DFT results

With DFT-HSE06, we obtain for the (Ca$_\text{Y}$–H$_\text{i}$) defect complex in bixbyite O$_{3}$Y$_{2}$ (charge -1, spin 1/2, on the Y site with 6 O at a mean 2.28 Å, about C1 symmetry, nucleus: H with 1 O at 2.09 Å and 4 Y at 2.32 to 2.58 Å, part of the defect and with the most spin) (remark: this charge is never the stable one) a principal ¹H hyperfine value (smallest in size) of 1043 MHz, a principal ¹H hyperfine value (middle in size) of 1047 MHz and a principal ¹H hyperfine value (largest in size) of 1050 MHz.